Calculated properties

formula; symmetry; case; method; remark; result
CuInSb; I4mm; -; MACE-MPA-0 (machine-learned potential); without LO-TO splitting; top optical phonon 107 cm⁻¹
tetragonal ordered K0.5Rb0.5CuC2; P4/mmm; -; hybrid DFT (HSE06); -; "onset of strong absorption (10 per μm) 3.276 eV; reflectance at 589 nm 10.94 %; refractive index at 589 nm 1.988; extinction coefficient at 589 nm 0.000; refractive index at 193 nm 1.178; extinction coefficient at 193 nm 0.491"
monoclinic Pd7Cu2; C2/m; -; AM05; -; density of states within about 0.2 eV of the Fermi level 1.351 states/eV per atom
FeSc2Si2; P4/mbm; -; PET-OMat-S (machine-learned potential); -; lowest optical phonon at the zone centre (negative if imaginary) 68.27 cm⁻¹
trigonal Pt2Pd3Si4; P3m1; external pressure of 5 GPa; DFT (PBEsol); -; density of states within about 0.2 eV of the Fermi level 0.366 states/eV per atom
trigonal CdZn5S5Se; P3m1; -; Stillinger-Weber (force field); -; volume 21.1 Å³ per atom
rhombohedral RbPrS2; R-3m; -0.75% isotropic strain within the (0001) plane; DFT (LDA); -; "density of states within about 0.2 eV of the Fermi level 2.832 states/eV per atom; mean Fermi velocity 0.327 10⁵ m/s; spin polarisation near the Fermi level 100 %; largest spin moment on one atom 1.998 μB"
tetragonal HfRh2Cu; P4/mmm; -; DFT (LDA); -; volume 14.0 Å³ per atom